First-principles data

| formula | space group | system | method | average outward displacement of the defect's nearest neighbors [Å] | maximum displacement of a host atom from its unrelaxed position [Å] |
|---|---|---|---|---|---|
| ordered Sn0.125Si0.875C | Pm | neutral vacant silicon site (site 5 of 7), 32-atom supercell | r2SCAN | 0.323 | 0.761 |
| C54 TiGe2 | - | neutral vacant titanium site, 36-atom supercell | r2SCAN | -0.045 | 0.131 |
| GeSiN2O | Cc | neutral silicon on the germanium site, 30-atom supercell | LDA | -0.095 | 0.178 |
| Li2PtH4 | I4/mmm | neutral vacant platinum site, 28-atom supercell | r2SCAN | -0.362 | 1.105 |
| ZrSnSe4 | Imma | neutral selenium on the tin site, 24-atom supercell | PBE | -0.083 | 0.153 |
| alpha-Ga2O3 | R-3c | neutral Ga vacancy, 40-atom cell | PBEsol | 0.157 | 0.258 |
| Si5C | I-4m2 | neutral C vacancy, 30-atom cell | PBEsol | 0.080 | 0.334 |
| SnPtS4 | P3m1 | neutral platinum on the sulfur site (site 4 of 4), 24-atom supercell | rev-vdW-DF2 | -0.095 | 0.243 |